{"compound": "monoclinic Ca2Sr5 (010) surface", "space_group": "C2/m", "system": "thickness t = 8.7 Å", "method": "r²SCAN+D4", "calculated bandgap [eV]": 0.00}
{"compound": "monoclinic As3Mo2", "space_group": "P21/m", "method": "DFT (r2SCAN)", "calculated bandgap [eV]": 0.00}